| compound | symmetry | case | method | volume per atom [Å3/atom] |
|---|---|---|---|---|
| Zn₂CuP₂O₈ | P1̄ | -3.6% biaxial strain in the (100) plane | GGA-PBEsol | 10.6 |
| Ge₂ZrSnO₆ | P4/mmm | - | MACE-MPA-0 (machine-learned potential) | 13.9 |